Formula	Symmetry	Theory	Result
SrY2Te4	P2/m	r²SCAN	Eg (r2SCAN, no SOC) 1.02 eV
IrSr2Zn7	#115	r²SCAN	reflectance at a wavelength of 450 nm 58 %; reflectance at a wavelength of 550 nm 66 %; reflectance at a wavelength of 633 nm 70 %; reflectance at a wavelength of 650 nm 70 %